Calculated properties

compound & system & method & remark & result \\
\hline
interstitial H in amorphous In2O3 (in cells of 150 atoms) & Fermi level at the conduction band minimum, against ½H2 & HSE06 hybrid DFT & a learned potential made the glass; not checked against measurements & std. dev. of formation energy over sites, q = +1 0.26 eV; std. dev. of ΔE$_f$ among defect sites (charge state -1, only hydride sites kept at -1) 0.38 eV \\
interstitial H in amorphous In-Si oxide (In:Si = 5:1) & 155-atom sample no. 6, Fermi level at the conduction band minimum, against ½H2 & r2SCAN meta-GGA & a learned potential made the glass; not checked against measurements; includes a lasting rearrangement of the glass & formation energy E$_f$ at the most favorable site for OH with two neighboring trapped electrons at charge -1 -0.15 eV \\
B20 ruthenium monosilicide & K in an interstitial position (K$_{\mathrm{i}}$) & r2SCAN meta-GGA & the guest may have taken a host atom's site; this charge state isn't settled & shortest K–Ru separation, defect charge -1 2.46 Å \\
Rh(111) with no preadsorbed species & band of the symmetric Rh-N stretch of N bonded to two C and two Rh (mixed with the motion of the slab's own bonds; one mode per cell) at the reacting site after the step SiMe3(NMe2) → SiMe3* + NMe2*, 1.0 nm² cell & r2SCAN+rVV10 & such values missed their lab check in r2SCAN+rVV10; the product may have lower forms & harm. freq. 315 cm⁻¹; vibrational wavenumber in the harmonic approximation with hydrogen exchanged for deuterium 290 cm⁻¹ \\
CuAu-I ordered In$_{0.5}$Ga$_{0.5}$As & Fe substituting for Ga (FeGa), net spin 5 μB at charge 0 and 4 μB at charge -1 & HISS & a lower electronic state was found; such values missed their lab check & vertical emission energy for radiative electron capture at charge state 0 0.84 eV; vertical photoionisation energy for hole release from charge state 0 0.11 eV \\
perovskite BaZrO3 with 2 Na for Ba and 1 O vacancy in 8 formula units & lowest arrangement found, stress-free, space group Pmm2 & DD-PBE0 on r2SCAN+rVV10 geometries & not checked against measurements & calculated electronic band gap 4.4 eV \\
bare InP(110) surface & neutral Cd atom on In's site, 1.47 nm² cell & HSE06-D3(BJ)//r2SCAN+rVV10 & r2SCAN+rVV10 missed its lab check; its electronic state is in doubt & surface segregation energy referenced to layer 6, negative if favored -0.57 eV; segregation energy, 6th atomic layer → 2nd atomic layer (negative = favourable) -0.04 eV; energy change on moving the atom from the sixth layer to the third layer -0.06 eV; E(layer 4) − E(layer 6) -0.02 eV \\
Ga at an Ti site in a-TiSi & mean over sites & PBEsol on r2SCAN geometries & not checked against measurements; a learned potential made the glass; some hops end in hardly any well; some hops differ from the host atom's; only 2 sites gave a value; sites were chosen for an easy hop of the host's atom & E$_a$(vacancy hop) − E$_a$(Ti self-hop), from barrier difference minus vacancy binding -0.54 eV \\